Simulation summary

Calculations on a Ga atom (bonded to 4 O at 1.80 to 1.95 Å) in amorphous InGaZnO4 with a low mass density of 4.75 g cm⁻³ (pristine structure from quench run 4) with LAK on r2SCAN geometries (remark: such values missed their lab check; a learned potential made the glass) yield a ⁷¹Ga quadrupole coupling C_Q (eQV_zz/h) of -23.2 MHz.